rock salt GaN with P on 2.08% of the anion sites, stress-free, Ga48PN47 cell | r2SCAN (remark: the same calculation in r2SCAN+rVV10 missed its lab check) | relative energy with respect to the wurtzite phase: 968.8 meV per formula unit
amorphous In-Ga-Zn-O (In:Ga:Zn = 2:1:3), O atom (bonded to 2 Ga and 1 Zn; 4.00 Å from the defect) at an O vacancy (charge +2; the missing O was bonded to 2 In and 2 Zn; nearest metals Zn at 2.1 Å, In at 2.3 Å, In at 2.3 Å, Zn at 2.4 Å and Zn at 3.5 Å) | r2SCAN (remark: not checked against measurements; a learned potential made the glass; without the cell's charged background, about 0.2 eV higher per unit of positive charge; with the core hole its sign may differ) | O 1s BE shift (initial state only) vs. mean O BE of the defect-free film: 0.57 eV | initial-state contribution to the O 1s binding energy shift, referenced to the same atom with no defect present: 0.02 eV